Calculations on BeO (P4₂/mnm, No. 136) ((100) plane strained biaxially by +1.2%) with HSE yield a calculated E_gap of 8.88 eV. When unstrained BeO (P63mc) is measured, the band gap is 10.6 eV.
With HSE, we obtain for MgHgBeTe₃ (Imm2, No. 44) a calculated E_gap of 1.83 eV.
Calculations on Li2MgHgN2 (R3m) with WC yield a calculated E_gap of 0.00 eV.
With HSE, we obtain for Lu₄N₃ (I4/mmm, No. 139) (in the unit cell of Y₄N₃) a calculated E_gap of 0.00 eV.
Calculations on HfSn2S5Se (Cm) (-4.5% uniaxial strain along [001], other dimensions held) with GW (G₀W₀@PBE) yield a calculated E_gap of 1.43 eV.
Calculations on TlRbI₂O₆ (Pm, No. 6) (in the unit cell of KRbI₂O₆) with HSE12s yield a calculated E_gap of 4.10 eV.
Calculations on AuNaBa₂O₄ (P4/mmm, No. 123) with HSE yield a calculated E_gap of 3.06 eV.
Calculations on NaGeAs (P6₃mc, No. 186) with HSE yield a calculated E_gap of 0.73 eV.
Calculations on CaVBr5Cl (P1) with PBEsol+DMFT yield a calculated E_gap of 0.00 eV.
With GW (G₀W₀@r2SCAN), we obtain for Ca₂LiPSe (P4/mmm, No. 123) (-4.5% biaxial strain in (001), no Poisson relaxation) a calculated E_gap of 2.64 eV.
Calculations on ordered In₀.₈Ga₀.₂P₀.₄Sb₀.₆ (R3m, No. 160) ((0001) plane strained biaxially by -2%) with HSE yield a calculated E_gap of 0.00 eV.
Calculations on PtPdSr₆Ba₄ (C2/m, No. 12) with HSE yield a calculated E_gap of 0.00 eV.
Calculations on ZrS₂ (R-3m, No. 166) with TASK yield a calculated E_gap of 1.57 eV. Experiment gives ZrS2 (P-3m1) a band gap of 1.82 eV.
With HSE, we obtain for 3R-CuLaO₂ ((0001) plane strained biaxially by -1.2%) a calculated E_gap of 3.93 eV.
Calculations on β-V₂Mg₂O₇ (+1.6% [100] uniaxial strain) with HISS yield a calculated E_gap of 5.00 eV.
Calculations on InZnSr₄ (P4/mmm, No. 123) with r²SCAN yield a calculated E_gap of 0.00 eV.